{"formula": "Bi₃ScSe₆", "sg": "P2₁/m", "xc": "HSE", "calculated Eg (direct) [eV]": 1.43}
{"formula": "Cr2C", "sg": "P-31m", "xc": "r²SCAN", "V/N [Å³/atom]": 10.4}